PBEsol predicts that CuIn2 (P4/nmm) (on the lattice of AuIn2) has an out-of-plane (c-axis) ρλ product of 10.09 10⁻¹⁶ Ω m².